Calculated properties

Compound	System	Method	Remark	net Ir gain per ALD cycle at a substrate temperature of 100 °C [atoms/nm²]	net Ir gain per ALD cycle at a substrate temperature of 200 °C [atoms/nm²]	net Ir gain per ALD cycle at a substrate temperature of 300 °C [atoms/nm²]
thermal ALD of Ir on Ir(111) from Ir(MeCp)(cod), then HI, then H2	doses: 10 Pa for 2 s then 100 Pa for 10 s then 100 Pa for 10 s, with 5 s purges, cod: 1,5-cyclooctadiene	a mean-field microkinetic model on r²SCAN+rVV10//rev-vdW-DF2 (worse than guessing on published processes)	this model missed its lab check; the model has no sink for the precursor's carbon, so any that stays limits growth; no growth of Ir; that may be false, as this functional puts deposition too far uphill	0.00	0.00	0.00